| Formula | Symmetry | Case | Method | Result |
|---|---|---|---|---|
| cubic Cl6 Rb2 Re1 | No. 225 | on the lattice of K2ReCl6 | SCAN | largest spin moment on one atom 2.246 μB |
| trigonal H9 Li2 Mg1 Ni3 | No. 164 | - | DFT-HSE06 | density of states within about 0.4 eV of the Fermi level 0.106 states/eV per atom |
| tetragonal Pt1 S1 | No. 131 | +0.75% biaxial strain in the (001) plane | DFT-r2SCAN | energy relative to the unstrained cell 1.078 meV/atom; mean in-plane stress, positive in tension 1.279 GPa |
| B2 RuAl | Pm-3m | +1.5% shear strain between [001] and [110] | LAK | density of states within about 0.2 eV of the Fermi level 0.773 states/eV per atom; mean Fermi velocity 5.686 10⁵ m/s; energy relative to the unstrained cell 1.216 meV/atom; shear stress 1.926 GPa |
| CaInSn | P63/mmc | at 2 GPa | r2SCAN+SOC | volume 25.8 Å³ per atom |
| cubic Ca6 Cd2 N1 | No. 225 | -0.5% biaxial strain in the (111) plane | DFT-HSE06 | volume 29.0 Å³ per atom |
| rhombohedral Bi1 I1 Pb2 | No. 166 | - | DFT-r2SCAN | density 8.264 g/cm³; mean distance to the nearest neighbour 3.281 Å; lattice constant a 4.718 Å; lattice constant c 23.47 Å; mean distance from the Pb site to its 6 nearest neighbours 3.360 Å |
| YGeTaO6 | P312 | -2% biaxial strain in the (0001) plane | DFT-HSE06 | mean electron effective mass 0.72 electron masses |